DFT results

tetragonal MoCo4Cu in #97
functional: DFT (r2SCAN)
E_form: 0.62 eV per atom

hexagonal CaAg2Ga3 in #191
functional: DFT (PBEsol)
E_form: -0.31 eV per atom

cubic HfMnIrRh in #216
functional: SOGGA11
E_form: -0.68 eV per atom

monoclinic MoSn3S6Se2 in #6
functional: r2SCAN+rVV10
remark: doubtful: it includes the strain energy of another functional's geometry
E_form: -0.52 eV per atom

MnFePd2 in I4/mmm
functional: DFT (r2SCAN)
remark: not the ground state
E_form: -0.25 eV per atom

Ga2PSb in Pmc21
functional: DFT-LDA
remark: doubtful: it includes the strain energy of another functional's geometry
E_form: -0.21 eV per atom

Sr2NiAg in P63/mmc
functional: r2SCAN+rVV10
E_form: -0.03 eV per atom

Ca2FeTaO6 in P4/mmm
functional: mBEEF
E_form: -2.80 eV per atom

monoclinic La2Sc4Bi2S in #8
functional: hybrid DFT (HSE06)
remark: doubtful: it includes the strain energy of another functional's geometry
E_form: -0.86 eV per atom

orthorhombic CsCuZnSe2 in #67
functional: MACE-MPA-0 (machine-learned potential)
E_form: -0.73 eV per atom

HfGeS4 in I41/a
functional: DFT (PBEsol)
E_form: -0.85 eV per atom

monoclinic HfZrSi2O8 in #8
functional: DFT (PBEsol)
E_form: -3.10 eV per atom

monoclinic Sr2LaNbO6 in #12
functional: SevenNet-l3i5+D3(BJ) (machine-learned potential)
E_form: -3.06 eV per atom

monoclinic NiAg2CuO4 in #10
functional: DFT (PBEsol)
remark: doubtful
E_form: -0.55 eV per atom

orthorhombic Al8N7As in #42
functional: PET-OMAD-S+D3(BJ) (machine-learned potential)
E_form: -1.23 eV per atom

La2Rh4CoBi3 in P-4m2
functional: DFT (r2SCAN)
E_form: -0.50 eV per atom

CsRbK4I6 in C2/m
functional: DFT (r2SCAN)
E_form: -1.83 eV per atom

Cr2PtPdNi2 in P4/mmm
functional: SCAN
remark: not the ground state; doubtful: it includes the strain energy of another functional's geometry
E_form: 0.08 eV per atom

monoclinic Pb2Hg2STe3 in #12
functional: SOGGA
remark: doubtful: it includes the strain energy of another functional's geometry
E_form: -0.13 eV per atom

Sc4BiSe3 in Pmmm
functional: MACE-MPA-0 (machine-learned potential)
E_form: -1.33 eV per atom

trigonal Pb3Sn3S2Se4 in #164
functional: DFT (PBEsol)
E_form: -0.49 eV per atom

monoclinic Ge2H6Zn in #14
functional: DFT (r2SCAN)
remark: doubtful: it includes the strain energy of another functional's geometry
E_form: 0.18 eV per atom

orthorhombic RbAg3I6 in #65
functional: DFT (PBEsol)
E_form: -0.56 eV per atom

tetragonal La2RuTiO6 in #123
functional: MACE-MPA-0 (machine-learned potential)
E_form: -2.76 eV per atom

Mg3HfSe2Br6 in P21/c
functional: PET-OMat-S (machine-learned potential)
E_form: -1.36 eV per atom

orthorhombic Ti6CrSb2 in #38
functional: DFT (PBEsol)
E_form: -0.34 eV per atom

tetragonal Li2MgCuF6 in #123
functional: rev-vdW-DF2
E_form: -2.59 eV per atom

TaRuN in P4/nmm
functional: hybrid DFT (HSE06)
remark: doubtful: it includes the strain energy of another functional's geometry
E_form: -0.73 eV per atom

tetragonal CuCd2AlTe4 in #121
functional: hybrid DFT (HSE06)
E_form: -0.54 eV per atom

monoclinic FeCo2Ni in #10
functional: SCAN+rVV10
E_form: -0.08 eV per atom

tetragonal Cd3PbS3Se in #123
functional: LAK
E_form: -0.70 eV per atom

tetragonal KNa2VSe4 in #121
functional: DFT (r2SCAN)
E_form: -1.13 eV per atom